DFT results

Q: What does r2SCAN+rVV10 with independent particles and G0W0's gap, where absorption reaches 1 per μm give for InGeTe3 (P-31m) (remark: by direct transitions alone, 0.49 eV above the indirect gap)?
A: The photon energy at which the absorption coefficient reaches 1 μm⁻¹ is 1.64 eV.

Q: What does r2SCAN+rVV10 with independent particles and HSE06's gap, where absorption reaches 1 per μm give for K2MgH4 (I4/mmm, no. 139) (gap: HSE06, wavelength: 589, thickness: 500) (remark: by direct transitions alone, 0.41 eV above the indirect gap)?
A: The photon energy at which the absorption coefficient reaches 1 μm⁻¹ is 4.96 eV.

Q: What does r2SCAN+rVV10 with independent particles and HSE06's gap, where absorption reaches 1 per μm give for Ge23Si4 (Fd-3m, no. 227) (gap: HSE06, wavelength: 589, thickness: 500) (remark: by direct transitions alone, 0.27 eV above the indirect gap)?
A: The photon energy at which the absorption coefficient reaches 1 μm⁻¹ is 1.29 eV.

Q: What does r2SCAN with independent particles and HSE06's gap, where absorption reaches 1 per μm give for NaBa2Mg2Sb2As (P63/mmc) (gap: HSE06, wavelength: 589, thickness: 50) (remark: by direct transitions alone, 0.54 eV above the indirect gap)?
A: The photon energy at which the absorption coefficient reaches 1 μm⁻¹ is 1.88 eV.

Task: estimate the r2SCAN with independent particles and HSE06's gap, where absorption reaches 1 per μm result for BT2 (BaTi2O5) (C2/m, no. 12) (remark: by direct transitions alone, 0.59 eV above the indirect gap).
Answer: photon energy at which the absorption coefficient reaches 1 μm⁻¹ 3.97 eV

Task: estimate the r2SCAN with independent particles and HSE06's gap, where absorption reaches 1 per μm result for titanite-type CaTiGeO5 (P21/c, no. 14) (remark: by direct transitions alone, 0.12 eV above the indirect gap).
Answer: photon energy at which the absorption coefficient reaches 1 μm⁻¹ 4.73 eV

Task: estimate the r2SCAN with independent particles and r2SCAN's gap, where absorption reaches 1 per μm result for 1T-ZrSe2 (P-3m1) (remark: by direct transitions alone, 0.67 eV above the indirect gap).
Answer: photon energy at which the absorption coefficient reaches 1 μm⁻¹ 1.43 eV

Task: estimate the r2SCAN with independent particles and HSE06's gap, where absorption reaches 1 per μm result for bromine(III) fluoride (BrF3) (Cmc21, no. 36) (remark: by direct transitions alone, 0.61 eV above the indirect gap).
Answer: photon energy at which the absorption coefficient reaches 1 μm⁻¹ 4.73 eV

Task: estimate the r2SCAN with independent particles and G0W0's gap, where absorption reaches 1 per μm result for InZrCl4F (C2/m, no. 12) (gap: G0W0, wavelength: 230, thickness: 500) (remark: by direct transitions alone, 0.46 eV above the indirect gap).
Answer: photon energy at which the absorption coefficient reaches 1 μm⁻¹ 5.10 eV

Task: estimate the r2SCAN+rVV10 with independent particles and HSE06's gap, where absorption reaches 1 per μm result for SnAs2S (Pmn21, no. 31) (gap: HSE06, wavelength: 589, thickness: 500) (remark: by direct transitions alone, 0.21 eV above the indirect gap).
Answer: photon energy at which the absorption coefficient reaches 1 μm⁻¹ 1.06 eV

Task: estimate the r2SCAN+rVV10 with independent particles and HSE06's gap, where absorption reaches 1 per μm result for Ba2ZnAs2 (Ibam, no. 72) (remark: by direct transitions alone, 0.23 eV above the indirect gap).
Answer: photon energy at which the absorption coefficient reaches 1 μm⁻¹ 1.40 eV

Task: estimate the r2SCAN+rVV10 with independent particles and HSE06's gap, where absorption reaches 1 per μm result for CsAsH2 (Amm2, no. 38) (gap: HSE06, wavelength: 589, thickness: 500) (remark: by direct transitions alone, 1.10 eV above the indirect gap).
Answer: photon energy at which the absorption coefficient reaches 1 μm⁻¹ 3.29 eV